GeO₂ in its bulk form (space group P42/mnm), etch reaction GeO2(s) + 4 Hacac(g) → Ge(acac)4(g) + 2 H2O(g) by HSE06-D3(BJ)//r²SCAN+rVV10 (remark: only r2SCAN+rVV10 has a lab check's verdict) -> overall reaction energy per atom removed 1.49 eV
fluorinated monoclinic HfO2(-111), with 18.3 F per nm², reaction Hf* + 4 F* + 2 CH3SH(g) → Hf vacancy + HfF2(SCH3)2(g) + 2 HF(g) at a top Hf atom (originally bonded to 6 F; already out on the surface, 6.3 Å from its lattice site), in a rebuilt form of the surface, 1.31 nm² cell by RPBE//r²SCAN+rVV10 (remark: r2SCAN+rVV10 missed its lab check on which materials etch; the surface has many rebuilt forms, and lower ones may exist; the surface is metastable, as it has a lower form) -> overall reaction energy per atom removed 2.89 eV
(011̄2) GaF₃ with one additional GaF₃ unit, reaction Ga* + 3 F* + 2 HCOOH(g) → GaF(HCOO)2(g) + 2 HF(g) at the added Ga atom (originally bonded to 6 F), 2.01 nm² surface cell by RPBE//r²SCAN+rVV10 (remark: r2SCAN+rVV10 missed its lab check on which materials etch) -> overall reaction energy per atom removed 0.73 eV
α-AlF₃(112̄0), reaction Al* + 3 F* + 2 pyridine(g) → Al vacancy + AlF3(py)2(g) (py = pyridine) at a top Al atom (originally bonded to 5 F), 1.39 nm² surface cell by HSE06-D3(BJ)//r²SCAN+rVV10 (remark: not checked against measurements) -> overall reaction energy per atom removed 1.17 eV
SnF₄ in its bulk form (space group I4/mmm), etch reaction SnF4(s) + 2 PEt3(g) → SnF4(PEt3)2(g) by rev-vdW-DF2//r²SCAN+rVV10 (remark: only r2SCAN+rVV10 has a lab check's verdict) -> overall reaction energy per atom removed -1.22 eV
CuCl2(001), reaction Cu* + 2 Cl* + NH3(g) → Cu vacancy + CuCl(NH2)(g) + HCl(g) at a top Cu atom (originally bonded to 4 Cl), 1.67 nm² cell by rev-vdW-DF2//r²SCAN+rVV10 (remark: r2SCAN+rVV10 missed its lab check on which materials etch; a lower magnetic state may exist; its electronic state is in doubt) -> overall reaction energy per atom removed 3.22 eV
β-ZrF₄(100) with one additional formula unit of ZrF₄, reaction Zr* + 4 F* + 4 CH3COOH(g) → Zr(CH3COO)4(g) + 4 HF(g) at the added Zr atom (originally bonded to 6 F), 1.54 nm² surface cell by RPBE//r²SCAN+rVV10 (remark: r2SCAN+rVV10 missed its lab check on which materials etch) -> overall reaction energy per atom removed 1.33 eV
HfF₄(1̄11), reaction Hf* + 4 F* + 4 CH3OH(g) → Hf vacancy + Hf(OCH3)4(g) + 4 HF(g) at a top Hf atom (originally bonded to 6 F), 1.78 nm² surface cell by r²SCAN+rVV10 (remark: this method missed its lab check on which materials etch) -> overall reaction energy per atom removed 4.84 eV